Calculated properties

formula, space group, system, method, remark, result
TiHfSr2Ba2S8, Amm2, -, DFT (PBEsol), doubtful: the cell and its end members may not have kept one structure, mixing energy relative to BaSrTiS4 and BaSrHfS4 in the I4mm structure 1.772 meV per atom
SnAg7, Fm-3m, "Pb_Sn, 1 out of 4", mBEEF, doubtful: it includes the strain energy of another functional's geometry, ΔE_sub 0.50 eV
Ca3SiO5, P63mc, -, HSE06 hybrid DFT, -, unit cell dimension a 7.191 Å; unit-cell parameter c 5.495 Å
In5CoEr, P4/mmm, -, DFT (PBEsol), -, unit cell dimension a 4.502 Å; unit-cell parameter c 7.382 Å